DFT results

Within r2SCAN+rVV10//rev-vdW-DF2, SiH3N(CH3)2 adsorbed on Si-terminated IrSi(011) (axes b < a < c) carrying 19.1 preadsorbed Ir per nm² (supercell area of 1.57 nm²) (remark: the same calculation in rev-vdW-DF2 missed its lab check on clean surfaces; it may split as it lands) is found to have a ΔE_ads (negative for stable adsorption) of -1.82 eV.
a slab of Pca2_1 Hf0.5Zr0.5O2(001) in contact on both sides with the Si face of short-circuited CoSi2(001) electrodes (8 cation planes thick, ordered alloy, fluorite-type CoSi2 strained to fit the film, abrupt single-domain model, polarization counted from cubic fluorite, with 1/2 N added for each outermost cation at its top interface, polarized away from the top interface) was studied in r2SCAN+rVV10 (remark: not checked against measurements; the electrode is strained by up to 5.1%), where its change in electron barrier height at the top interface relative to the stoichiometric interface equals -0.36 eV.